Simulation summary

r2SCAN run on PN2H (100) surface (space group P2_12_12_1), top layer H (out of NH), then N, N (out of NH) and P, from the bulk band edges finished: ionization potential = 4.88 eV
HSE06 run on KBH4 (space group P42/nmc), (001) surface, ending in 2 H over KB, from the bulk band edges finished: ionization potential = 7.59 eV
HSE06 run on C11H10Cl2CuIN2S2 (010) surface (space group P-1), top layer HCl, then H, from the bulk band edges finished: ionization potential = 5.63 eV
HSE06 run on WAl2O6 (10-10) surface (space group P-31m), top layer AlO2, then WO2, from the bulk band edges finished: ionization potential = 6.82 eV
HSE06 run on B1 MgS (110) surface, top layer a half-occupied layer of MgS, then MgS, from the bulk band edges finished: ionization potential = 6.02 eV
r2SCAN run on PtDySb (311) surface (space group F-43m), top layer Pt, then Sb, from the bulk band edges (remark: 4f levels left out) finished: ionization potential = 4.49 eV
HSE06 run on BaCaSiS4 (space group P21/m), (10-1) surface, ending in Ca over 3 S, from the bulk band edges finished: ionization potential = 5.17 eV
HSE06 run on Ga2Se5 (10-1) surface (space group C2/m), top layer a half-occupied layer of Se, then Se and Se, from the bulk band edges finished: ionization potential = 5.73 eV